Computed values

At the DFT-PBEsol level, a Mo dopant on a Ru site in tetragonal YMnRuC2 (#119) (1 of 5 replaced) shows a density of states within about 0.4 eV of the Fermi level of 0.647 states/eV per atom, a spin polarisation near the Fermi level of -11.03 %, a net spin moment of the cell of 4.075 μB and a largest spin moment on one atom of 0.892 μB.
At the DFT (LDA) level, neutral H in an interstitial position in trigonal MnNiCl6 (#162) (simulation box of 24 atoms) shows a net spin moment of the cell of 16 μB and a largest spin moment on one atom of 3.411 μB.
At the DFT-r2SCAN level, LiCrCoIO6 (R3) shows a magnetic moment of 0.5 μB per atom.
At the PET-OMat-S (machine-learned potential) level, the (100) tetragonal CaCoNiGe2 surface (#119) (film thickness 7.9 Å) shows a surface energy of 1.2 J/m².